First-principles data

compound; symmetry; case; functional; remark; result
Mo; Im-3m; ordered alloy with Ge on 1 of 16 Mo sites, neutral Mo15Ge cell of symmetry Pm-3m, in tension along [100], other stresses relaxed; DFT-PBEsol; -; "Cauchy stress at 13.8% tensile strain 24.3 GPa; Cauchy stress at 15% tensile strain 23.4 GPa"
β-Si₃N₄(0001) with a mixed termination of 6.0 NH and 6.0 Cl per nm²; -; etch step (*N)2(*NH)SiCl + HF(g) + HF(g) → (*N)(*NH)SiClF + *NH + HF(g) (HF breaking the Si-N back bond (to *N), with a second HF as the proton's relay), 1.50 nm² supercell; RPBE//r2SCAN+rVV10; "r2SCAN+rVV10 missed its lab check on barriers; a higher saddle may lie on the way; the saddle covers only a later part of the step; the saddle covers only part of the step"; E_a,rev (from adsorbed products) 2.01 eV
W(110), with half a layer of O in threefold hollows (2×1), after adsorbing 21.2 F per nm²; -; reaction 1/2 F2(g) → F(surface), 1.13 nm² cell; r2SCAN+rVV10; "this method missed its lab check; a rebuilt layer, which a real surface needn't reach"; "coverage-averaged reaction energy, 0 → this coverage -3.47 eV; mean energy change of the reaction on going from 14.1 nm⁻² to this coverage -3.16 eV"
cyclo-CH(O)CHCH₂CH₂CHCH adsorbed on Rh(100); -; -; rev-vdW-DF2; -; "net atoms-in-molecules (AIM) charge of the adsorbate -0.56 e; adsorbate-induced work function change, one adsorbate per 1.16 nm² -0.77 eV; highest harmonic vibrational frequency of the adsorbate 3027 1/cm"